Computed values

low-density amorphous InGaZnO4 (5.53 g/cm³), Ga atom (bonded to 4 O at 1.83 to 1.92 Å), no defects, quench #6; LAK on r2SCAN geometries (remark: such values missed their lab check; a learned potential made the glass); ⁷¹Ga quadrupolar coupling constant C_Q: 22.0 MHz